Simulation summary

We ran r²SCAN+rVV10 on Ti3Ge (space group Pm-3m, cubic) and found that its formation energy is -0.44 eV/atom.
We ran r²SCAN+SOC on ZnIr2Sn2 (space group P-3m1, trigonal) and found that its formation energy is -0.20 eV/atom.
When InGaAs2 (space group P3m1, trigonal) is calculated with GGA-PBEsol, the formation energy is -0.23 eV/atom.
When Cd2ZnSeTe2 (space group P3m1, trigonal) is calculated with PET-OMAD-S (machine-learned potential), the formation energy is -0.44 eV/atom.
We ran LAK on AgLaCuGa2 (space group I-4m2, tetragonal) (remark: doubtful: it includes the strain energy of another functional's geometry) and found that its formation energy is -0.39 eV/atom.
We ran mBEEF on Ni5Sn (space group R32) (remark: doubtful: it includes the strain energy of another functional's geometry) and found that its formation energy is -0.04 eV/atom.
We ran GGA-PBEsol on Sc2Y (space group I4/mmm, tetragonal) and found that its formation energy is 0.06 eV/atom.
We ran OFR2 on Sr2TaNO3 (space group Cmcm, orthorhombic) and found that its formation energy is -2.66 eV/atom.
We ran MACE-MPA-0 (machine-learned potential) on Mg3NCl2I (space group Pm, monoclinic) and found that its formation energy is -1.28 eV/atom.
We ran rVV10 on Al2TeS (space group C2/m, monoclinic) and found that its formation energy is -0.66 eV/atom.
When W6PtGa (space group Pm-3) is calculated with HSE, the formation energy is 0.02 eV/atom.
When YSc2Al3N6 (space group P-3m1, trigonal) is calculated with PET-OMat-S (machine-learned potential), the formation energy is -1.43 eV/atom.
We ran DFT-LDA on Pb2HgSSe2 (space group Imm2, orthorhombic) and found that its formation energy is -0.38 eV/atom.
We ran WC on ZnIn2 (space group I4/mcm, tetragonal) and found that its formation energy is 0.04 eV/atom.
We ran r²SCAN+D3(BJ)-ATM on SrSbO2Cl (space group Cmcm, orthorhombic) and found that its formation energy is -2.37 eV/atom.
When Cs3KAuCl3 (space group P4/mmm, tetragonal) is calculated with r²SCAN, the formation energy is -1.73 eV/atom.
We ran SOGGA on AgCoP (space group P4/nmm, tetragonal) and found that its formation energy is -0.28 eV/atom.
When NaCaAsO4 (space group I-4, tetragonal) is calculated with SevenNet-l3i5 (machine-learned potential), the formation energy is -1.96 eV/atom.
When In4GaN3As2 (space group R3m, rhombohedral) is calculated with N12, the formation energy is 0.28 eV/atom.
When TiV2C (space group Cmcm) is calculated with AM05 (remark: doubtful: it includes the strain energy of another functional's geometry), the formation energy is -0.42 eV/atom.
When ZrTi2MoGe2 (space group P4mm, tetragonal) is calculated with optPBE-vdW, the formation energy is -0.46 eV/atom.
We ran WC on MgHgZn2O4 (space group P3m1, trigonal) (remark: doubtful: it includes the strain energy of another functional's geometry) and found that its formation energy is -1.41 eV/atom.
We ran r²SCAN+D4 on AlSbO4 (space group P3121) and found that its formation energy is -2.08 eV/atom.
When SrInP (space group P3m1, trigonal) is calculated with PBEsol+D3(BJ), the formation energy is -0.70 eV/atom.
When ZrNb2CN2 (space group I4mm, tetragonal) is calculated with RPA@r²SCAN, the formation energy is -1.19 eV/atom.
We ran HSE on WHfSi2 (space group P21/m, monoclinic) and found that its formation energy is -0.40 eV/atom.
We ran GGA-PBEsol on V5Si (space group Cmmm) and found that its formation energy is -0.28 eV/atom.
When V4CoAg (space group P4/mmm, tetragonal) is calculated with r²SCAN+rVV10, the formation energy is 0.12 eV/atom.
We ran SCAN on Mg3PBr3 (space group Pm, monoclinic) and found that its formation energy is -1.36 eV/atom.
We ran HSE on Al3B2N5 (space group R3m) (remark: doubtful: it includes the strain energy of another functional's geometry) and found that its formation energy is -1.11 eV/atom.
We ran PET-OMat-S (machine-learned potential) on Lu2HfIr3Co3In3 (space group Imm2, orthorhombic) (remark: not the ground state) and found that its formation energy is -0.44 eV/atom.
We ran optB88-vdW on KZnAuSe2 (space group Cmme, orthorhombic) and found that its formation energy is -0.72 eV/atom.